Computed values

At the r2SCAN level, KYSiS4 (P21) (remark: signs depend on the cell's orientation) shows a piezoelectric coefficient d14 of -3.5 pC/N, a piezoelectric coefficient d16 of -3.9 pC/N, a piezoelectric coefficient d21 of 1.3 pC/N, a piezoelectric coefficient d22 of 4.1 pC/N, a piezoelectric coefficient d23 of -4.0 pC/N and a piezoelectric coefficient d25 of -0.7 pC/N.